{"formula": "amorphous Ta2O5", "case": "reaction Ta-O + H2S → Ta-SH + H-O of one molecule with one Ta-O bond, at one 1.94 Å bond picked for a low product, with the attacked Ta bonded to 6 O, and the leaving O to 2 Ta at an angle of 133° to the bond", "xc": "transition-state theory on r²SCAN+rVV10", "remark": "not checked against measurements; a learned potential made the glass; other bonds change too; may be several orders of magnitude too high; the search is unsure in glasses with a metal; includes the molecule's move from another atom, where it may react more easily; the attacked bond doesn't fully break; a higher saddle may lie on the way; no tunnelling or back reaction", "log10 of the rate constant in s⁻¹ from the pre-reaction complex at 25 °C": -46.8}
{"formula": "decomposition of surface-bound CH3CH2OH to surface-bound CH2CH2OH and H on Ru(0001) with 9.8 coadsorbed CO per nm²", "case": "cell cross-section 1.02 nm^2", "xc": "rev-vdW-DF2", "C-H bond length in the transition state (breaking bond) [Å]": 1.50, "imaginary frequency of the transition state (magnitude, rigid slab) [cm⁻¹]": 855, "net Bader charge of the adsorbate at the transition state [e]": 0.09, "ZPE correction to Ea,fwd [eV]": -0.17}
{"formula": "monoclinic HfO2", "sg": "P2_1/c", "case": "La_Hf-Zr_Hf pair, net magnetization 3 μB (q = +2), 2 μB (q = +1)", "xc": "HSE06 + one-dimensional multiphonon theory", "remark": "the host also self-traps holes; from an extrapolated curve; such values missed their lab check badly, and real capture can be far faster", "hole-capture cross section of the +1 charge state at 300 K, direct multiphonon process [cm²]": 3.6e-19, "hole-capture cross section of the +1 charge state at 150 K, direct multiphonon process [cm²]": 1.9e-21, "hole-capture cross section of the +1 charge state at 450 K, direct multiphonon process [cm²]": 4e-18, "hole capture coefficient Cp at 300 K by direct multiphonon capture, initial charge state +1 [cm³/s]": 2.4e-12, "activation energy of the hole capture cross section near 300 K for charge state +1 [eV]": 0.17}
{"formula": "indium gallium oxide (amorphous, 1 In per 2 Ga)", "case": "O atom (bonded to 2 In and 1 Ga at 1.84 to 2.27 Å), defect-free quenched configuration #7", "xc": "r²SCAN with semicore states", "remark": "such values missed their lab check; a learned potential made the glass", "oxygen-17 quadrupolar coupling C_Q [MHz]": 4.95}
{"formula": "the reaction Si2H6* → SiH3SiH2* + H* on Co/Si-terminated CoSi(100) precovered with 3.2 Me-amd per nm²", "case": "1.56 nm² cell, Me-amd: N,N'-dimethylacetamidinate", "xc": "RPBE//rev-vdW-DF2", "remark": "the layer has a lower arrangement that the search missed; the clean surface's cell may differ in width", "ΔEa,app (covered − clean), with gas-phase reference states [eV]": 2.26}
{"formula": "AlI on the Al-terminated (100) surface of NiAl", "xc": "optB88-vdW//rev-vdW-DF2", "remark": "the same calculation in rev-vdW-DF2 missed its lab check", "adsorption energy (negative values indicate binding) [eV]": -2.75, "E_form (ref. Al(s), HI(g), H2(g)) [eV]": -2.43}
{"formula": "reaction Ni(tmeda)Cl* + Al(C2H5)3Cl* → Ni(tmeda)(C2H5)Cl* + Al(C2H5)2Cl* on Al-terminated Ni2Al3(10-11)", "case": "tmeda: tetramethylethylenediamine", "xc": "harmonic transition-state theory on rev-vdW-DF2", "remark": "this method missed its lab check on barriers; a bond is so stretched that an adsorbate may be little more than its pieces; a pose with a barely broken bond is lower; the path may rise further; only an estimate, as no saddle converged", "log₁₀(k_−1/s⁻¹), reverse step, per site with θ = 1 for each reacting adsorbate, T = 300 °C": 8.8}
{"formula": "reaction TiCp2* + H* → Ti(Cp)* + CpH* on Si-terminated C49-TiSi2(021) (axes a < c < b)", "xc": "optB88-vdW//rev-vdW-DF2", "remark": "the same calculation in rev-vdW-DF2 missed its lab check; the surface itself rearranges; the saddle is only one stage's, and another may be higher; DFT didn't follow the whole path", "activation barrier from reactants adsorbed at infinite separation [eV]": 1.10}
{"formula": "amorphous phase of In-Ga-Zn-O with 1:4:1 cation stoichiometry", "case": "In atom (bonded to 5 O; 3.81 Å from the defect) at interstitial H (charge -1; as a hydroxyl; nearest metals Ga at 2.4 Å, Ga at 2.5 Å, In at 2.5 Å, Ga at 3.3 Å and Ga at 3.5 Å)", "xc": "LAK on r²SCAN geometries", "remark": "such values missed their lab check, which had only other elements; a learned potential made the glass; the structure isn't a minimum in HSE06; metals trap two of the electrons, and in HSE06 such forms are almost never as stable as charge +1; includes a lasting rearrangement of the glass; the sign means little, as η is near 1", "nuclear quadrupole interaction constant C_Q(¹¹⁵In) [MHz]": 166}
{"formula": "luzonite Ga0.75Al0.25As", "case": "Si_As, ordered alloy", "xc": "HSE06", "nearest-neighbour distance dNN of Si (neighbour: Ga), charge 0 [Å]": 2.39, "off-center displacement of Si (charge state 0) [Å]": 0.07}
{"formula": "Ni substituting for Cu at the coincidence interface of Al-terminated θ-CuAl2(001) with O-terminated α-quartz SiO2(0001)", "case": "one solute atom per 1.08 nm², matched at 3:5 surface cells, rotated by 15°, SiO2 strained by 3.5% and -0.4%", "xc": "RPBE", "remark": "the same calculation in r2SCAN missed its lab check; an idealized interface, with no sites tried inside the SiO2; the partner has distorted; the conductor would break within itself first; the fracture surfaces are metastable; the bare oxygen-rich face may have a lower form", "change in Griffith work of interfacial separation per solute atom (Rice-Wang, negative if embrittling), solute on the CuAl2 fracture surface [eV]": 0.14}
{"formula": "*HCOOH → *COOH + *H over Pt(111)", "xc": "rev-vdW-DF2", "C-H bond length in the transition state (breaking bond) [Å]": 1.34, "imaginary frequency of the transition state (magnitude, rigid slab) [cm⁻¹]": 332, "net Bader charge of the adsorbate at the transition state [e]": 0.08, "ZPE correction to Ea,fwd [eV]": -0.12}
{"formula": "amorphous Al2O3 on β-Ga2O3(-201)", "case": "Al atom (bonded to 4 O at 1.85 to 1.93 Å; 1.7 Å from the defect's centre; 4.1 Å into the amorphous Al2O3 from the interface) at an O vacancy (charge 0; 4.4 Å into the amorphous Al2O3 from the interface) in a stack", "xc": "HSE06", "remark": "one small model of the interface; the glass has partly ordered", "IAO-derived net atomic charge q(Al) in the ground state [e]": 0.95}
{"formula": "amorphous phase of In-Ga-Zn-O with 1:3:2 cation stoichiometry", "case": "Zn atom (bonded to 4 O; 3.55 Å from the defect) at interstitial H (charge -1; as a hydroxyl; nearest metals Ga at 2.4 Å, Zn at 2.5 Å, In at 2.6 Å, Zn at 2.8 Å and Zn at 2.8 Å)", "xc": "r2SCAN", "remark": "such values missed their lab check; a learned potential made the glass; metals trap two of the electrons, and in HSE06 such forms are almost never as stable as charge +1", "⁶⁷Zn C_Q [MHz]": 18.6, "η (EFG)": 0.58}
{"formula": "reaction Ir(acac)(CO)2* + H* → Ir(CO)2* + Hacac* on Ir(100)", "case": "Hacac: acetylacetone (enol), acac: acetylacetonate", "xc": "harmonic transition-state theory on optB88-vdW//rev-vdW-DF2", "remark": "the same calculation in rev-vdW-DF2 missed its lab check on barriers; the saddle is only one stage's, and another may be higher; DFT didn't follow the whole path", "log10 of the forward rate constant in s⁻¹ at 200 °C, per site at unit coverages": 3.8, "log10 of the forward rate constant in s⁻¹ at 300 °C, per site at unit coverages": 5.5, "log10 of the forward rate constant in s⁻¹ at 400 °C, per site at unit coverages": 6.7, "log₁₀(k_−1/s⁻¹), reverse step, per site with θ = 1 for each reacting adsorbate, T = 300 °C": 3.1}
{"formula": "bare Mo(110)", "case": "band of the bend of SiH bonded to three Mo (the higher in wavenumber of 2 such; one mode per cell) at the reacting site before the step SiH3* → SiH2* + H* (earlier: SiH4 dissociates at its bond to H), 1.1 nm² cell", "xc": "r²SCAN+rVV10", "remark": "such values missed their lab check in r2SCAN+rVV10", "harmonic frequency [cm⁻¹]": 644, "harmonic frequency of the deuterated isotopologue (D replacing H) [cm⁻¹]": 474}
{"formula": "SiH3Cl* → SiH3* + Cl* on the Si-terminated TaSi2(10-12) surface with 7.9 CH3/nm² preadsorbed", "case": "cell cross-section 1.53 nm^2", "xc": "RPBE//rev-vdW-DF2", "remark": "not checked against measurements; the surface itself rearranges; an adsorbed state may be short-lived; it may split as it lands; the layer has a lower arrangement that the search missed", "energy of reaction with all species adsorbed separately [eV]": -0.59}
{"formula": "amorphous InGaZnO4", "case": "In atom (with a share of the trapped electrons; neighbours O at 2.04, 2.20, 2.23 and 2.37 Å; nearest metal Zn at 2.94 Å; 2.05 Å from the defect) at an O vacancy holding one H (charge -1; as H on metal; the missing O was bonded to 3 In and 1 Zn; nearest metals In at 1.7 Å, Zn at 1.7 Å, In at 2.1 Å, In at 2.5 Å and Ga at 3.6 Å)", "xc": "LAK ΔSCF on r²SCAN geometries", "remark": "not checked against measurements; a learned potential made the glass; it may ionize in a larger cell; metals trap two of the electrons, and in HSE06 such forms are almost never as stable as charge +1; without the cell's charged background, about 0.2 eV higher per unit of positive charge", "ΔBE(In 3d) relative to the In mean in the defect-free film [eV]": -0.81}
{"formula": "zircon-type HfSiO4", "case": "La_Hf-V_O pair, charge +2, spin 1/2, about C1 symmetry, nucleus: Si with 4 O at 1.61 to 1.65 Å, 2.88 Å from the atom with the most spin", "xc": "HSE06", "remark": "the defect's images may have set the spin's place; the isotropic part lacks core polarization", "weakest principal silicon-29 hyperfine coupling [MHz]": 10.6, "median-magnitude eigenvalue of A(²⁹Si) [MHz]": 12.0, "largest-magnitude principal value of the ²⁹Si hyperfine tensor [MHz]": 12.4}
{"formula": "amorphous In-Ga-Zn oxide (In:Ga:Zn = 1:2:1)", "case": "O atom (neighbours Ga at 1.85 Å (which has 4 O), Ga at 1.95 Å (4 O), Ga at 1.97 Å (4 O); 2.09 Å from the defect) at an O vacancy (charge +2; the missing O was bonded to 2 Ga and 1 Zn; nearest metals Ga at 1.9 Å, Zn at 2.3 Å, Ga at 2.6 Å, Zn at 3.2 Å and Zn at 3.2 Å), 1 eV broadening, energy scale calibrated to ZnO's measured peak", "xc": "r²SCAN with half a core hole", "remark": "such values missed their lab check; a learned potential made the glass", "O K-edge onset energy (σ = 0.25 Mb) [eV]": 532.14, "normalized first moment of the O K-edge XAS spectrum over 528–548 eV [eV]": 539.02, "O K-edge XAS peak position (1st of 4 peaks) [eV]": 534.8, "O K-edge photoabsorption peak location (no. 2 of 4) [eV]": 537.2, "O K-edge photoabsorption peak location (no. 3 of 4) [eV]": 539.1, "O K-edge NEXAFS peak position (4th of 4) [eV]": 544.6}
{"formula": "gaseous Fe(C8H15N2O)2 (C8H15N2O has SMILES CC([O-])=C(C)N=NC(C)(C)C)", "case": "from the crystal with space group P21, 6 formula units per primitive cell", "xc": "rev-vdW-DF2", "dipole moment magnitude [D]": 0.19, "d_avg(Fe–O) [Å]": 1.904, "d_avg(Fe–N) [Å]": 1.969}
{"formula": "clean bixbyite-type Y2O3(111)", "case": "etch step *OH + *OH → *O + H2O(g) (H2O forming from OH and a neighbouring OH; once the site has reacted with 2 HBr), supercell cross-section 1.94 nm²", "xc": "HSE06-D3(BJ)//r²SCAN+rVV10", "remark": "not checked against measurements; a better way to the gas may need less", "desorption energy of the gas-phase product [eV]": 1.32}
{"formula": "Si0.5Ge0.5(100) with each dimer bearing OH at its Si end and H at its Ge end, on alternating sides from dimer to dimer along the row", "case": "band of the skeletal bend at Hf bonded to three N and O (mixed with the torsion of CH3 bonded to N; skeletal bend at N bonded to two C and Hf; one mode per cell) at the reacting site after the step O-H* + Hf(NMe2)4 → O-Hf(NMe2)3* + HNMe2, supercell cross-section 1.2 nm²", "xc": "rev-vdW-DF2", "remark": "not checked against measurements; one random arrangement of the alloy; the product may have lower forms", "absolute IR intensity A per cell (E-field perpendicular to the surface) [km/mol]": 11}
{"formula": "excess Co atom in non-crystalline Y2O3", "case": "averaged over the lowest-energy site in each cell", "xc": "DD-PBE0 on r²SCAN geometries", "remark": "not checked against measurements; a learned potential made the glass", "E(+3/+2) - E_VBM [eV]": 1.79, "E(+2/+1) - E_VBM [eV]": 3.46, "E(+1/0) - E_VBM [eV]": 4.54}
{"formula": "indium zinc oxide (amorphous, 1 In per 2 Zn)", "case": "O atom (bonded to 1 In and 3 Zn; 2.61 Å from the defect) at an O vacancy holding one H (charge +1; as H on metal; the missing O was bonded to 1 In and 3 Zn; nearest metals Zn at 1.9 Å, Zn at 2.0 Å, In at 2.3 Å, Zn at 2.6 Å and Zn at 3.4 Å)", "xc": "LAK on r²SCAN geometries", "remark": "such values missed their lab check; a learned potential made the glass", "oxygen-17 quadrupolar coupling C_Q [MHz]": 1.74}
{"formula": "clean Cu(111)", "case": "ordered monolayer of the alcohol C10H5F17O (R-OH → RO* + ½ H2, R = 1H,1H,2H,2H-perfluorodecyl), 3.04 × 10¹⁴ molecules/cm², 1 per cell", "xc": "r²SCAN+rVV10 on rev-vdW-DF2 geometries", "remark": "this kind of calculation missed its lab check; such changes were mostly too negative", "work function shift ΔΦ on coating [eV]": -0.22}
{"formula": "BaTiO3 in the perovskite structure with 1 Sc and 1 F substituting for Ti and O, respectively, per 8 f.u.", "case": "most favorable arrangement found, cell and ions relaxed, space group Cm (No. 8), referred to pseudo-cubic axes a ≤ b ≤ c", "xc": "r²SCAN+rVV10", "remark": "not checked against measurements; includes local shifts around the defects", "mean Ti polar displacement along the a axis [Å]": 0.085, "average b-axis polar displacement of titanium atoms [Å]": 0.085, "average polar shift of Ti in the c direction [Å]": 0.151}
{"formula": "fluorinated rutile SnO2(110), with 9.3 F per nm²", "case": "reaction Sn(OiPr)* + F* + iPrOH(g) → Sn(OiPr)2* + HF(g) at a top Sn atom (originally bonded to 5 O and 1 F), 1.29 nm² cell", "xc": "r²SCAN+rVV10", "remark": "not checked against measurements; a state may be metastable; sensitive to the slab's thickness", "ligand uptake energy (negative = exothermic) [eV]": 2.26}
{"formula": "hexagonal 2H-MoS2 (P63/mmc) with S sites 2.08% occupied by Sb (7.7×10²⁰ dopants/cm³)", "case": "layered bulk, neutral dopants in a periodic supercell, undoped r2SCAN+rVV10 lattice parameters, without SOC", "xc": "r²SCAN on r²SCAN+rVV10 geometries", "remark": "the same calculation in HSE06 missed its lab check", "optical effective mass of the undoped host at the same hole concentration in the rigid-band approximation [m₀]": 0.858, "unscreened plasma frequency ħω_p (rigid-band model of the undoped host, same hole density) [eV]": 1.11}
{"formula": "one nitrogen atom introduced into the amorphous Ta75Si25 structure", "case": "one supercell, lowest-energy site, neighbors Ta 2.11, Ta 2.14, Ta 2.15, Ta 2.18, Ta 2.22, Ta 2.32 Å, no zero-point energy", "xc": "r2SCAN", "remark": "not checked against measurements; a learned potential made the glass", "solution energy E_sol at the lowest-energy site (per atom, referenced to N2 gas) [eV]": -3.10}
{"formula": "amorphous phase of In-Ga-Zn-O with 2:1:3 cation stoichiometry", "case": "Ga atom (bonded to 4 O; 2.88 Å from the defect) at an O vacancy with one H 2.6 Å away (charge -1; as H on metal; the missing O was bonded to 3 In and 1 Zn; the metals nearest to the vacant site are In at 1.8 Å, Zn at 2.3 Å, In at 2.3 Å, In at 2.6 Å and Zn at 2.8 Å)", "xc": "HSE06 on r²SCAN geometries", "remark": "such values missed their lab check; a learned potential made the glass; it may ionize in a larger cell; metals trap two of the electrons, and in HSE06 such forms are almost never as stable as charge +1", "⁷¹Ga quadrupole coupling C_Q (eQV_zz/h) [MHz]": -10.4}
{"formula": "bilayer of GaSe-type GaInS2 (S-In-Ga-S from the bottom) on SnS2 in AbC AccA stacking", "case": "site letters run upward, cations lowercase and anions uppercase, layers constrained to equal in-plane lattice constants", "xc": "rev-vdW-DF2 with spin-orbit coupling", "remark": "not checked against measurements", "VBM energy at 0.28 of the way from Γ to K, with the vacuum level above the slab set to zero [eV]": -6.246, "contribution of layer 1 from the bottom to the valence band maximum [%]": 20, "contribution of layer 2 from the bottom to the valence band maximum [%]": 80, "EC(M) − E_vac,top [eV]": -5.088, "share of the CBM partial charge density in layer 1 from the bottom [%]": 96, "share of the CBM partial charge density in layer 2 from the bottom [%]": 4}